Computed values

r2SCAN run on InMgSc₆ [No. 123], (101) slab, outermost layer a half layer of ScMg, subsurface 2 Sc finished: γ_surf = 1.38 J/m^2